Simulation summary

compound, system, method, remark, Ir-C bond length in the transition state (breaking bond) [Å], "magnitude of the imaginary vibrational wavenumber at the saddle point, slab kept rigid [cm⁻¹]", total net Bader charge of the adsorbed species in the TS geometry [e], zero-point energy contribution to the forward activation barrier [eV]
reaction Ir(hfac)(CO)2* → Ir(hfac)(CO)* + CO* on Ir(100), hfac: hexafluoroacetylacetonate, rev-vdW-DF2, "the barrier may be too low, as DFT didn't follow the whole path; it probably has a faster way to split", 2.52, 117, -0.62, -0.01